a-InGaZnO4 at a low density of 4.75 g/cm³, O atom (bonded to 1 In and 2 Ga; 3.07 Å from the defect) at an O vacancy (charge 0; the missing O was bonded to 2 In and 1 Ga; nearest metals In at 1.5 Å, Ga at 1.9 Å, Zn at 3.0 Å, In at 3.1 Å and Ga at 3.4 Å) | r²SCAN (remark: such values missed their lab check; a learned potential made the glass; includes a lasting rearrangement of the glass) | C_Q(¹⁷O) 5.26 MHz | EFG tensor asymmetry 0.42
amorphous multicomponent oxide with In, Ga and Zn cations in a mole ratio of 1:4:1, O atom (bonded to 3 Ga at 1.80 to 1.93 Å), defect-free quenched configuration #2 | r2SCAN with semicore states (remark: such values missed their lab check; a learned potential made the glass) | C_Q(¹⁷O) 4.13 MHz
amorphous In-Ga-Zn oxide (In:Ga:Zn = 2:1:1), O atom (bonded to 1 Ga and 2 Zn at 1.84 to 1.99 Å), defect-free, quenched sample 6 | HSE06 on r2SCAN geometries (remark: such values missed their lab check; a learned potential made the glass) | C_Q(¹⁷O) 4.09 MHz
amorphous multicomponent oxide with In, Ga and Zn cations in a mole ratio of 1:2:1, O atom (bonded to 1 In and 2 Ga at 1.90 to 2.06 Å), defect-free quenched configuration #2 | r2SCAN with semicore states (remark: such values missed their lab check; a learned potential made the glass) | C_Q(¹⁷O) 4.58 MHz
amorphous gallium-zinc oxide (1:2 Ga:Zn), O atom (bonded to 4 Zn; 3.13 Å from the defect) at an O vacancy holding one H (charge +1; as H on metal; the missing O was bonded to 2 Ga and 1 Zn; nearest metals Ga at 1.8 Å, Zn at 1.9 Å, Zn at 2.5 Å, Ga at 3.2 Å and Zn at 3.6 Å) | HSE06 on r2SCAN geometries (remark: such values missed their lab check; a learned potential made the glass; includes a lasting rearrangement of the glass) | C_Q(¹⁷O) 4.24 MHz
amorphous indium-zinc oxide (2:1 In:Zn), O atom (bonded to 3 In; 3.32 Å from the defect) at an O vacancy holding one H (charge -1; as H on metal; the missing O was bonded to 3 In; nearest metals In at 2.0 Å, In at 2.0 Å, In at 2.2 Å, In at 3.3 Å and In at 3.8 Å) | r²SCAN (remark: such values missed their lab check; a learned potential made the glass; the structure isn't a minimum in HSE06; it may ionize in a larger cell; metals trap two of the electrons, and in HSE06 such forms are almost never as stable as charge +1; includes a lasting rearrangement of the glass) | C_Q(¹⁷O) 4.94 MHz | EFG tensor asymmetry 0.89
amorphous multicomponent oxide with In, Ga and Zn cations in a mole ratio of 1:1:2, O atom (bonded to 2 In and 2 Zn; 3.15 Å from the defect) at an O vacancy holding one H (charge -1; as H on metal; the missing O was bonded to 2 In and 2 Zn; nearest metals Zn at 1.6 Å, In at 1.9 Å, Zn at 2.3 Å, In at 2.8 Å and Zn at 3.5 Å) | LAK on r2SCAN geometries (remark: such values missed their lab check; a learned potential made the glass; metals trap two of the electrons, and in HSE06 such forms are almost never as stable as charge +1) | C_Q(¹⁷O) 1.44 MHz
amorphous multicomponent oxide with In, Ga and Zn cations in a mole ratio of 2:2:1, O atom (bonded to 1 In, 1 Ga and 1 Zn at 1.83 to 2.10 Å), defect-free quenched configuration #8 | HSE06 on r2SCAN geometries (remark: such values missed their lab check; a learned potential made the glass) | C_Q(¹⁷O) 4.39 MHz
Ga2O3 with an amorphous structure, O atom (bonded to 3 Ga at 1.85 to 1.91 Å), defect-free quenched configuration #2 | HSE06 on r2SCAN geometries (remark: such values missed their lab check; a learned potential made the glass) | C_Q(¹⁷O) 5.55 MHz
amorphous indium-gallium oxide (1:1 In:Ga), O atom (bonded to 3 In; 3.32 Å from the defect) at an O vacancy (charge 0; the missing O was bonded to 1 In and 2 Ga; nearest metals Ga at 1.5 Å, Ga at 1.6 Å, In at 2.3 Å, In at 3.5 Å and Ga at 3.6 Å) | LAK on r2SCAN geometries (remark: such values missed their lab check; a learned potential made the glass; includes a lasting rearrangement of the glass) | C_Q(¹⁷O) 4.22 MHz
amorphous multicomponent oxide with In, Ga and Zn cations in a mole ratio of 4:1:1, O atom (bonded to 4 In; 2.94 Å from the defect) (the lower in coupling of 2 such) at interstitial H (charge +1; as a hydroxyl; nearest metals In at 2.5 Å, In at 2.6 Å, In at 2.8 Å, Ga at 3.1 Å and In at 3.1 Å) | r²SCAN (remark: such values missed their lab check; a learned potential made the glass; the sign means little, as η is near 1) | C_Q(¹⁷O) -2.52 MHz | EFG tensor asymmetry 0.99
amorphous In-Ga-Zn oxide (In:Ga:Zn = 1:1:4), O atom (bonded to 1 In, 1 Ga and 1 Zn; 3.37 Å from the defect) at an O vacancy (charge +2; the missing O was bonded to 1 Ga and 3 Zn; nearest metals Zn at 1.8 Å, Zn at 2.3 Å, Zn at 2.3 Å, Ga at 2.3 Å and Ga at 3.2 Å) | r²SCAN (remark: such values missed their lab check; a learned potential made the glass; includes a lasting rearrangement of the glass) | C_Q(¹⁷O) -3.25 MHz | EFG tensor asymmetry 0.65
amorphous In-Ga oxide (In:Ga = 1:5), O atom (bonded to 1 In and 2 Ga; 2.61 Å from the defect) at interstitial H (charge -1; as a hydroxyl; nearest metals Ga at 2.6 Å, Ga at 2.6 Å, In at 2.8 Å, Ga at 3.1 Å and Ga at 3.1 Å) | r²SCAN (remark: such values missed their lab check; a learned potential made the glass; metals trap two of the electrons, and in HSE06 such forms are almost never as stable as charge +1) | C_Q(¹⁷O) 5.73 MHz | EFG tensor asymmetry 0.78
amorphous In-Ga-Zn oxide (In:Ga:Zn = 4:2:3), O atom (bonded to 2 In and 1 Zn; to 1 In, 1 Ga and 1 Zn without the defect; 2.52 Å from the defect) at an O vacancy holding one H (charge -1; as H on metal; the missing O was bonded to 1 In, 1 Ga and 1 Zn; nearest metals Zn at 1.8 Å, In at 1.8 Å, In at 2.8 Å, In at 2.9 Å and Ga at 3.1 Å) | r²SCAN (remark: such values missed their lab check; a learned potential made the glass; metals trap two of the electrons, and in HSE06 such forms are almost never as stable as charge +1) | C_Q(¹⁷O) 1.79 MHz | EFG tensor asymmetry 0.21
amorphous multicomponent oxide with In, Ga and Zn cations in a mole ratio of 3:1:1, O atom (bonded to 3 In and 1 Zn at 1.99 to 2.24 Å), defect-free quenched configuration #1 | LAK on r2SCAN geometries (remark: such values missed their lab check; a learned potential made the glass) | C_Q(¹⁷O) 2.46 MHz
amorphous multicomponent oxide with In, Ga and Zn cations in a mole ratio of 1:3:2, O atom (bonded to 2 Ga and 2 Zn at 1.89 to 2.16 Å), defect-free quenched configuration #2 | r²SCAN (remark: such values missed their lab check; a learned potential made the glass) | C_Q(¹⁷O) 3.87 MHz | EFG tensor asymmetry 0.70
amorphous In-Ga-Zn oxide (In:Ga:Zn = 5:1:6), O atom (bonded to 1 In and 3 Zn; 2.81 Å from the defect) at interstitial H (charge -1; as H on metal; nearest metals Zn at 1.9 Å, In at 2.0 Å, In at 2.2 Å, Zn at 3.2 Å and Ga at 3.3 Å) | r²SCAN (remark: such values missed their lab check; a learned potential made the glass; usually not the lowest form at this charge; the sign means little, as η is near 1) | C_Q(¹⁷O) 1.98 MHz | EFG tensor asymmetry 0.99
amorphous gallium-zinc oxide (5:1 Ga:Zn), O atom (bonded to 3 Ga; 2.78 Å from the defect) at interstitial H (charge -1; as H on metal; nearest metals Ga at 1.7 Å, Ga at 2.0 Å, Ga at 2.5 Å, Zn at 2.9 Å and Ga at 3.1 Å) | r²SCAN (remark: such values missed their lab check; a learned potential made the glass; usually not the lowest form at this charge) | C_Q(¹⁷O) 6.17 MHz | EFG tensor asymmetry 0.46
amorphous multicomponent oxide with In, Ga and Zn cations in a mole ratio of 10:1:1, O atom (bonded to 3 In; 3.98 Å from the defect) at an O vacancy holding one H (charge -1; as H on metal; the missing O was bonded to 3 In; nearest metals In at 2.1 Å, In at 2.2 Å, In at 2.3 Å, In at 2.6 Å and In at 3.6 Å) | LAK on r2SCAN geometries (remark: such values missed their lab check; a learned potential made the glass; it may ionize in a larger cell; metals trap two of the electrons, and in HSE06 such forms are almost never as stable as charge +1) | C_Q(¹⁷O) 4.60 MHz
amorphous indium-gallium oxide (3:1 In:Ga), O atom (bonded to 2 In and 1 Ga; 2.88 Å from the defect) at an O vacancy holding one H (charge -1; as H on metal; the missing O was bonded to 3 In and 1 Ga; nearest metals Ga at 1.6 Å, In at 2.3 Å, In at 2.6 Å, In at 3.0 Å and In at 3.6 Å) | r²SCAN (remark: such values missed their lab check; a learned potential made the glass; it may ionize in a larger cell; metals trap two of the electrons, and in HSE06 such forms are almost never as stable as charge +1) | C_Q(¹⁷O) 4.53 MHz | EFG tensor asymmetry 0.63
amorphous In-Zn oxide (In:Zn = 1:1), O atom (bonded to 2 In and 2 Zn at 1.99 to 2.42 Å), defect-free, quenched sample 2 | r2SCAN with semicore states (remark: such values missed their lab check; a learned potential made the glass) | C_Q(¹⁷O) 2.72 MHz
In2O3 with an amorphous structure, O atom (bonded to 3 In; 3.87 Å from the defect) at interstitial H (charge +1; as a hydroxyl; nearest metals In at 2.9 Å, In at 2.9 Å, In at 2.9 Å, In at 3.1 Å and In at 3.1 Å) | HSE06 on r2SCAN geometries (remark: such values missed their lab check; a learned potential made the glass; the sign means little, as η is near 1) | C_Q(¹⁷O) -4.90 MHz
amorphous multicomponent oxide with In, Ga and Zn cations in a mole ratio of 1:3:6, O atom (bonded to 1 Ga and 3 Zn; 2.90 Å from the defect) at interstitial H (charge +1; as a hydroxyl; nearest metals Zn at 2.4 Å, Ga at 2.4 Å, Ga at 2.5 Å, Ga at 2.5 Å and Zn at 2.6 Å) | LAK on r2SCAN geometries (remark: such values missed their lab check; a learned potential made the glass; includes a lasting rearrangement of the glass) | C_Q(¹⁷O) 1.68 MHz
amorphous In-Zn oxide (In:Zn = 1:5), O atom (neighbours Zn at 1.96 Å (which has 4 O), Zn at 1.97 Å (4 O), Zn at 2.08 Å (4 O), Zn at 2.18 Å (3 O); 2.72 Å from the defect) at an O vacancy (charge 0; the missing O was bonded to 4 Zn; nearest metals Zn at 1.4 Å, Zn at 1.7 Å, Zn at 2.1 Å, Zn at 2.5 Å and Zn at 3.6 Å) | HSE06 on r2SCAN geometries (remark: such values missed their lab check; a learned potential made the glass) | C_Q(¹⁷O) -1.76 MHz | EFG tensor asymmetry 0.75
amorphous multicomponent oxide with In, Ga and Zn cations in a mole ratio of 2:1:2, O atom (bonded to 2 In and 2 Zn; 3.27 Å from the defect) at interstitial H (charge -1; as H on metal; nearest metals Zn at 1.6 Å, Ga at 1.8 Å, In at 3.0 Å, Zn at 3.5 Å and In at 3.5 Å) | LAK on r2SCAN geometries (remark: such values missed their lab check; a learned potential made the glass; usually not the lowest form at this charge; includes a lasting rearrangement of the glass) | C_Q(¹⁷O) -1.06 MHz
amorphous indium-zinc oxide (1:3 In:Zn), O atom (bonded to 2 In and 2 Zn; 2.80 Å from the defect) at interstitial H (charge -1; as a hydroxyl; nearest metals Zn at 2.3 Å, Zn at 2.3 Å, Zn at 2.4 Å, Zn at 2.5 Å and Zn at 2.7 Å) | r²SCAN (remark: such values missed their lab check; a learned potential made the glass; it may ionize in a larger cell; metals trap two of the electrons, and in HSE06 such forms are almost never as stable as charge +1; includes a lasting rearrangement of the glass) | C_Q(¹⁷O) -1.11 MHz | EFG tensor asymmetry 0.69
amorphous In-Ga-Zn oxide (In:Ga:Zn = 3:1:2), O atom (bonded to 2 In and 1 Zn; 3.60 Å from the defect) at an O vacancy (charge 0; the missing O was bonded to 1 In, 1 Ga and 2 Zn; nearest metals Ga at 1.8 Å, Zn at 1.9 Å, Zn at 2.4 Å, In at 2.5 Å and In at 3.4 Å) | r²SCAN (remark: such values missed their lab check; a learned potential made the glass) | C_Q(¹⁷O) 5.48 MHz | EFG tensor asymmetry 0.43
amorphous multicomponent oxide with In, Ga and Zn cations in a mole ratio of 5:1:3, O atom (neighbours Zn at 1.92 Å (which has 4 O), Ga at 1.94 Å (5 O), In at 2.19 Å (5 O), In at 2.35 Å (6 O); 3.21 Å from the defect) at an O vacancy (charge +2; the missing O was bonded to 1 Ga and 2 Zn; nearest metals Zn at 2.4 Å, Ga at 2.5 Å, Zn at 2.7 Å, Zn at 3.0 Å and Zn at 3.4 Å) | LAK on r2SCAN geometries (remark: such values missed their lab check; a learned potential made the glass; includes a lasting rearrangement of the glass) | C_Q(¹⁷O) -1.86 MHz | EFG tensor asymmetry 0.23
amorphous indium-zinc oxide (5:1 In:Zn), O atom (bonded to 2 In and 1 Zn at 1.92 to 2.07 Å), defect-free quenched configuration #1 | r²SCAN (remark: such values missed their lab check; a learned potential made the glass; the sign means little, as η is near 1) | C_Q(¹⁷O) 4.62 MHz | EFG tensor asymmetry 0.94